{"formula": "baddeleyite (zirconium dioxide)", "case": "Ir incorporated on the Zr sublattice, charge +2, spin 3/2, about C1 symmetry, nucleus: O with 1 Ir at 1.87 Å and 2 Zr at 2.34 to 2.40 Å, 1.87 Å from the atom with the most spin", "xc": "HSE06", "principal component of A(¹⁷O) with the smallest absolute value [MHz]": 11.4, "¹⁷O principal hyperfine coupling constant (middle by magnitude) [MHz]": -12.5, "principal component of A(¹⁷O) with the largest absolute value [MHz]": -32.3, "core spin-polarisation contribution to A_iso(¹⁷O) [MHz]": 18.3}
{"formula": "a-InGaZnO4 (6.9 OH/nm²)", "case": "surface In atom (bonded to 5 O, and to O of the adsorbate; 1.2 Å below the adsorbate-free surface's top heavy atom) beside the adsorbed product of the step O-Sn(OMe)3* + H2O → O-Sn(OH)(OMe)2* + MeOH (earlier: Sn(OMe)4 monomer binds at O-H and loses OMe as MeOH), adsorbed at a surface density of 0.86 × 10¹⁴ per cm²", "xc": "r²SCAN on r²SCAN+rVV10 geometries", "remark": "one small patch, and a learned potential made the glass; the surface is metastable, as it has a lower form; the product may have lower forms", "net Bader charge of the indium atom in the ground state [e]": 1.97, "final-state Bader charge of In, including the core-hole charge [e]": 2.42}
{"formula": "single Ta atom adsorbed on Pd(100)", "xc": "transition-state theory on RPBE with PBEsol's prefactor", "remark": "the same calculation in r2SCAN+rVV10 missed its lab check on barriers; the adatom is metastable, as it's lower once it enters or rearranges the surface; the program warned about an electronic state; the slab's magnetism may be an artefact; the prefactor is assumed, and may be tenfold off", "single-path rate of place exchange between adatom and surface atom at 25 °C [s⁻¹]": 4.7e+10, "single-path rate of place exchange between adatom and surface atom at 100 °C [s⁻¹]": 1.1e+11}
{"formula": "Zn-site-doped ZnO (P63mc, [V]/([V]+[Zn]) = 6.25%, N_V = 2.6×10²¹ cm⁻³)", "case": "periodic neutral impurities, r2SCAN lattice of the undoped host, spin-orbit coupling neglected", "xc": "LAK on r²SCAN geometries", "remark": "the same calculation in HSE06 missed its lab check; the mass is rough, as the band is strongly mixed", "electron Drude effective mass [m₀]": 0.659, "Drude plasma frequency [eV]": 2.35}
{"formula": "TiSi", "sg": "Pnma", "case": "interstitial He, most stable site, He next to 4 Ti and 2 Si, He taken from He gas", "xc": "RPBE on rescaled r²SCAN geometries", "remark": "not checked against measurements", "solution energy without ZPE correction [eV]": 3.95, "solution energy with zero-point vibrational energy (ZPVE) evaluated at the r2SCAN level [eV]": 4.04}
{"formula": "α-cristobalite SiO2(101) with a single-silanol surface concentration of 4.9 × 10¹⁴ cm⁻²", "case": "reaction O-GaMe2* + Me2NNH2 → O-GaMe(NHNMe2)* + CH4 (co-reactant's ligand exchange; following O-H* + GaMe3 → O-GaMe2* + CH4; the grafted Ga is bonded to one O and one OH of the surface), simulation cell of area 1.63 nm²", "xc": "rev-vdW-DF2//r²SCAN+rVV10", "remark": "not checked against measurements; includes a rearrangement of the surface", "adsorption energy prior to reaction (negative values indicate binding) [eV]": -1.22}
{"formula": "CdMg3Te4", "sg": "#215", "case": "Hf incorporated on the Mg sublattice, atomically ordered alloy", "xc": "r²SCAN+rVV10 with HSE06 band edges", "remark": "spin-orbit coupling matters here, and is left out; less sure for a partly filled d or f shell; the host's gap may be too narrow", "(2+/1+) thermodynamic transition level above the valence band edge [eV]": 1.50, "(2+/1+) thermodynamic transition level below the conduction band edge [eV]": 1.25, "(1+/0) thermodynamic transition level above the valence band edge [eV]": 2.24, "(1+/0) thermodynamic transition level below the conduction band edge [eV]": 0.51, "(0/1-) thermodynamic transition level above the valence band edge [eV]": 2.59, "(0/1-) thermodynamic transition level below the conduction band edge [eV]": 0.16}
{"formula": "Al(N(CH3)2)2 adsorbed on Al-terminated θ-CuAl2(001) precovered with 13.7 O per nm²", "case": "A = 1.46 nm²", "xc": "rev-vdW-DF2", "remark": "this method missed its lab check on clean surfaces; the surface itself rearranges; the layer rearranges into a lower form than its reference; may include a further rebuilding of the surface", "reaction energy to form it from solid aluminum and gaseous CH4, NH3 and H2 [eV]": 0.57, "change in E_ads with respect to the pristine surface (positive = less strongly bound) [eV]": -0.92}